First-principles data

At the r2SCAN+SOC level, V_Zn^{×} (site 1 of 2) in Sr4Pd5Zn3 in P-6m2, hexagonal (36-atom cell, chemical potentials of the pure elements) (remark: doubtful: it includes the strain energy of another functional's geometry) shows a formation energy of 1.02 eV.
According to DFT (PBEsol), Hf4C2AsSe in P-6m2 (remark: without LO-TO splitting) has a highest Γ-point phonon frequency of 575 cm⁻¹.
According to EAM (force field), Pt2NiCu5 in R3m, rhombohedral has a bulk modulus K of 148 GPa.
At the DFT (PBEsol) level, a thin film exposing the (110) face of LaCu2 (t ≈ 13 Å, outermost Cu atoms replaced with Ag) shows an electron work function of 3.51 eV.
At the r2SCAN meta-GGA level, a neutral Te vacancy in CsCrTe2 in R-3m (28-atom cell) shows an average outward relaxation of the first-neighbor shell around the defect of 0.212 angstrom and a displacement d_max of the most displaced host atom of 0.212 angstrom.
According to r2SCAN meta-GGA, ThNiAl in P-62m has an atomic volume of 19.3 Å^3/atom.
According to PET-MAD-S 1.6 (machine-learned potential), Ti3Pd4Sb4 in I-42m, tetragonal has a bulk modulus K of 104 GPa.
At the HSE06 hybrid DFT level, Cs2SrSe2O8 in R-3m, rhombohedral shows a calculated E_g of 6.10 eV.
At the MACE-MPA-0 (machine-learned potential) level, V_Fe^{×} in Zr2FeAl3 in R-3m, rhombohedral (24-atom cell, chemical potentials of the pure elements) shows a formation energy of 1.49 eV.
At the HSE03 level, the (11-20) surface of NaLiCuF6 in P312 (7.5 Å film) shows a highest spin moment of any atom of 1.298 μB.
At the r2SCAN meta-GGA level, BaPdSn3(100) in I4mm, tetragonal (slab thickness = 7.3 Å) (remark: doubtful) shows an electron work function of 3.70 eV.
According to vdW-DF2, Ni6Cu5Al(001) in Immm, orthorhombic (slab thickness = 10.7 Å) (remark: doubtful: it includes the strain energy of another functional's geometry) has an E_surf of 1.32 J/m2.